Computed values

When Rb2HgNiCl6 [I4/mmm] is calculated with hybrid DFT (HSE06), the net magnetization is 0.00 μB per atom. We ran r²SCAN+rVV10 on CoNb2S4 [Pc] and found that its net magnetization is 0.00 μB per atom. We ran r²SCAN+U on YFe₂O₄ [P2/m] and found that its volume is 12.6 A^3/atom. When LuBiWO₆ [Cc] is calculated with hybrid DFT (HSE06), the calculated VBM–CBM gap is 3.92 eV. We ran G₀W₀@r²SCAN on (NH₄)₂(Br₃)Br [P222₁] and found that its offset of the lowest direct bandgap above the fundamental bandgap in one-shot GW before excitonic corrections is 0.00 eV. When Cu2NiF6 [P21/c] is calculated with r²SCAN+U, the enthalpy of formation is -1.98 eV per atom. When Co₂CrVO₈ [Cm] (element: Li) is calculated with r²SCAN+U, the average voltage V_ave on Li uptake is 4.10 V and the Li insertion capacity is 75 mAh/g. When ZrVW [P-4m2] is calculated with DFT (PBE), the enthalpy of formation is -0.07 eV per atom. We ran DFT (r2SCAN) on CsH [Cmcm] and found that its calculated VBM–CBM gap is 2.96 eV. Measurements on CsH (Fm-3m) find a band gap of 4.4 eV (at zero pressure). We ran DFT (r2SCAN) on Na₂AgPbF₈ [P4] and found that its maximum magnetic moment on an individual atom is 0.58 μ_B, its magnetisation μ0M is 0.00 T and its ferromagnetic stabilization energy relative to the lowest competing magnetic order is -11 meV per magnetic atom. When CsCdScSe₃ [Cmcm] is calculated with r²SCAN+rVV10, the mass density is 5.01 g cm⁻³, the E_hull (compound itself excluded from the hull) is 37 meV atom⁻¹ and the cohesive energy of the solid is 3.88 eV per atom. We ran hybrid DFT (HSE06) on Ba3Er4O9 [R3] and found that its mass density is 7.70 g cm⁻³. We ran DFT (PBE) on Li₃VS₄ [P-43m] and found that its mass density is 1.56 g cm⁻³, its E_hull (compound itself excluded from the hull) is -30 meV atom⁻¹ and its cohesive energy of the solid is 3.94 eV per atom. We ran DFT (PBEsol) on NaMo₂O₄ [P2₁/m] and found that its mass density is 5.52 g cm⁻³. We ran DD-r²SCANH with spin-orbit coupling on CuGeSeI [P3m1] and found that its calculated VBM–CBM gap is 0.95 eV. When SrAgO2 [P4/mmm] is calculated with DFT (r2SCAN), the volume is 14.8 A^3/atom.